Simulation summary

- C on O's site with added H near the interface of amorphous Al2O3 on β-Ga2O3(-201), 0.8 Å into the β-Ga2O3 from interface 1: HSE06 hybrid DFT (remark: one site in one model; a metastable level; the passivant doesn't stay bonded at the defect; the defect moves or rebonds away from this site; includes a wider rearrangement of the stack; an unsure charge correction; this method missed its lab check) (+6/+5) defect level above EV of β-Ga2O3 1.10 eV
- an O vacancy near the interface of amorphous SiO2 on β-Ga2O3(010), 0.8 Å into the β-Ga2O3 from interface 1, at a site bonded to 2 Ga + 1 Si: HISS (remark: one site in one model; includes a wider rearrangement of the stack; the same calculation in HSE06 missed its lab check) (+2/0) defect level above EV of β-Ga2O3 3.68 eV